First-principles data

We ran DFT (PBEsol) on Zr6FeSi2 (P31m) and found that its density of states within about 0.4 eV of the Fermi level is 1.014 states/eV per atom.